| compound | symmetry | system | method | interatomic distance d_O–C from the defect O, averaged over 2 adjacent C atoms [Å] | length of the defect's Be-O bond [Å] |
|---|---|---|---|---|---|
| C | Fd-3m | Be on C's site next to O on C's site, charge -2, Cs symmetry | HSE06 at r²SCAN's lattice | 1.417 | 1.590 |